First-principles data

Crystal & Symmetry & Case & Functional & Remark & Result \\
\hline
NiF$_{3}$ (nickel trifluoride) & R$\bar{3}$ & (01$\bar{1}$2) face, top layer F, then 2 F & r²SCAN+U & - & specific surface energy 0.51 J/m2 \\
Br$_{6}$Na$_{3}$Sm & R$\bar{3}$ & vacancy on the Br sublattice & r²SCAN+rVV10 with HSE06 band edges & - & zero-phonon line for hole capture in charge state 0 4.33 eV; relaxation energy E$_{rel}$ (hole capture, initial charge 0) 1.28 eV; average phonon energy ⟨ħω⟩ for hole trapping at a defect of charge 0 16 meV; lower bound on the HR factor for hole capture at charge 0 78.7; classical energy barrier for hole capture by multiphonon emission at charge 0 1.83 eV; vertical emission energy for radiative hole capture by the 0 state 3.05 eV \\
Ga$_{4}$HfV$_{2}$ & I4/mmm & (100) face, top layer 2 Ga, then HfV$_{2}$ & r2SCAN meta-GGA & - & mean tensile surface stress (τ$_{11}$ + τ$_{22}$)/2 3.0 N/m \\
Ca$_{4}$O$_{6}$Ru & R$\bar{3}$c & (10$\bar{1}$1) face, top layer O, then 2 Ca, from the bulk band edges & r2SCAN meta-GGA & - & electron affinity (EA) 1.98 eV \\
4H-silicon carbide & P6$_{3}$mc & N at an interstitial site complexed with a C-on-Si antisite defect & r2SCAN meta-GGA & C_Si–N_i(+2) can rearrange into a lower defect; the host may rearrange around C_Si–N_i(+2); C_Si–N_i can rearrange into a lower defect; N_i can rearrange into a lower defect & association energy ((C$_{\mathrm{Si}}$-N$_{\mathrm{i}}$)[2+] formed from C$_{\mathrm{Si}}$[0] + N$_{\mathrm{i}}$[2+], energy cost of separating the pair) 3.16 eV \\
stannite-type Cu$_{2}$SiTe$_{4}$Zn & - & P at the Si position, defect formation energy minimized over growth conditions & r²SCAN+rVV10 with HSE06 band edges & - & E$_{f}$(q = +1, E$_{F}$ = E$_{VBM}$) 1.38 eV; E$_{f}$(q = 0, E$_{F}$ = E$_{VBM}$) 1.77 eV; E$_{f}$(q = -1, E$_{F}$ = E$_{VBM}$) 2.58 eV \\
AgGaS$_{4}$Si & I$\bar{4}$ & Ga-on-Ag antisite defect & r²SCAN with HSE06 band edges & - & zero-phonon line for hole capture in charge state 0 1.78 eV; relaxation energy E$_{rel}$ (hole capture, initial charge 0) 0.63 eV; average phonon energy ⟨ħω⟩ for hole trapping at a defect of charge 0 30 meV; lower bound on the HR factor for hole capture at charge 0 21.2; classical energy barrier for hole capture by multiphonon emission at charge 0 0.53 eV; vertical emission energy for radiative hole capture by the 0 state 1.15 eV \\
BaMg$_{3}$N$_{4}$Ti & Cm & Al at the Mg position, at (0.65, 0, 0.83), Wyckoff 2a & r²SCAN with HSE06 band edges & further charges may be stable & (0/+) defect level above the top of the valence band 3.02 eV; (0/+) defect level below the bottom of the conduction band 0.31 eV \\
AlGa$_{2}$InO$_{6}$ & C2/c & (110) face, top layer O, then In & r2SCAN meta-GGA & - & change in distance of the outermost O atoms from the slab midplane on relaxation 0.02 angstrom \\
Si$_{2}$ON$_{2}$ (disilicon dinitride oxide) & Cmc2$_{1}$ & vacancy on the N sublattice & r²SCAN with HSE06 band edges & further charges may be stable & (0/+) defect level above the top of the valence band 2.99 eV; (0/+) defect level below the bottom of the conduction band 3.62 eV; (-/0) defect level above the top of the valence band 3.72 eV; (-/0) defect level below the bottom of the conduction band 2.88 eV; (2-/-) defect level above the top of the valence band 6.09 eV; (2-/-) defect level below the bottom of the conduction band 0.51 eV \\
Cr$_{3}$InMn$_{2}$Se$_{8}$ & R$\bar{3}$m & (10$\bar{1}$0) face, top layer a half layer of Cr$_{2}$Se$_{4}$, then Se & r2SCAN meta-GGA & - & occupied surface-state energy referenced to the valence band top 0.27 eV; mean tensile surface stress (τ$_{11}$ + τ$_{22}$)/2 0.2 N/m \\
H$_{6}$HfK$_{2}$ & P$\bar{6}$2m & native K interstitial & r²SCAN with HSE06 band edges & - & zero-phonon line for hole capture in charge state 0 3.91 eV; relaxation energy E$_{rel}$ (hole capture, initial charge 0) 0.65 eV; average phonon energy ⟨ħω⟩ for hole trapping at a defect of charge 0 110 meV; classical energy barrier for hole capture by multiphonon emission at charge 0 4.05 eV; vertical emission energy for radiative hole capture by the 0 state 3.26 eV; free-to-bound emission linewidth at 300 K (hole capture in charge state 0) 0.64 eV \\
B$_{2}$O$_{6}$TiZn & P2$_{1}$/c & vacancy on the Ti sublattice, defect formation energy minimized over growth conditions & r²SCAN with HSE06 band edges & - & formation energy with the Fermi level at midgap 6.54 eV \\
huntite-type neodymium ferroborate & - & (10$\bar{1}$1) face, top layer O, then O and Fe, from the bulk band edges & HSE06 hybrid DFT & 4f levels left out & valence band maximum below the vacuum level 8.21 eV \\
AgCuHgSe$_{4}$Si & I$\bar{4}$ & Hg-on-Ag antisite defect & HSE06 hybrid DFT & further charges may be stable & (0/+) defect level above the top of the valence band 0.85 eV; (0/+) defect level below the bottom of the conduction band 0.00 eV \\
AlCo$_{2}$ScZr & Imm2 & (001) face, top layer Sc, then Co$_{2}$Al & r2SCAN meta-GGA & - & work function 2.59 eV \\
CuAu-ordered GaInP$_{2}$ & - & native P interstitial, defect formation energy minimized over growth conditions & r²SCAN with HSE06 band edges & - & formation energy with the Fermi level at midgap 2.69 eV \\
O$_{5}$Si$_{2}$Sr & Cmce & (001) face, top layer Sr, then 2 O & r2SCAN meta-GGA & - & specific surface energy 0.41 J/m2 \\
B$_{2}$MgO$_{5}$Sr & P2$_{1}$/c & Li at the Sr position & DD-RSH-CAM & further charges may be stable & (-/0) defect level above the top of the valence band 2.44 eV; (-/0) defect level below the bottom of the conduction band 6.55 eV \\
Nb2SiTe4 & P21/c & As on Te's site, site 4e at 0.38 0.52 0.62 & r²SCAN+rVV10 with HSE06 band edges & - & number of unpaired electrons in the 0 charge state 1; number of unpaired electrons in the -1 charge state 0.00 \\
Ag$_{2}$GeSTe$_{2}$ & Cmc2$_{1}$ & Ni at the Ge position, defect formation energy minimized over growth conditions & r²SCAN+rVV10 with HSE06 band edges & further charges may be stable & E$_{f}$(q = 0, E$_{F}$ = E$_{VBM}$) 1.35 eV; E$_{f}$(q = -1, E$_{F}$ = E$_{VBM}$) 1.41 eV; E$_{f}$(q = -2, E$_{F}$ = E$_{VBM}$) 1.90 eV; E$_{f}$(q = -3, E$_{F}$ = E$_{VBM}$) 2.67 eV; E$_{f}$(q = -4, E$_{F}$ = E$_{VBM}$) 3.67 eV \\
majindeite (Mg$_{2}$Mo$_{3}$O$_{8}$) & - & Li at the Mg position, on the 2b lattice site, (x, y, z) = (1/3, 2/3, 0) & r²SCAN with HSE06 band edges & further charges may be stable & emission bandwidth at 300 K for electron capture by a center of charge 0 0.54 eV \\
BaRhIrO6 & P312 & (10-10) surface, ending in Rh over 2 O & r2SCAN meta-GGA & - & work function 5.24 eV \\
MoS$_{4}$W & P$\bar{6}$m2 & Co at the W position & r²SCAN+rVV10 with HSE06 band edges & - & zero-phonon line for hole capture in charge state -1 0.85 eV; relaxation energy E$_{rel}$ (hole capture, initial charge -1) 0.06 eV; vertical emission energy for radiative hole capture by the -1 state 0.79 eV; free-to-bound emission linewidth at 300 K (hole capture in charge state -1) 0.13 eV \\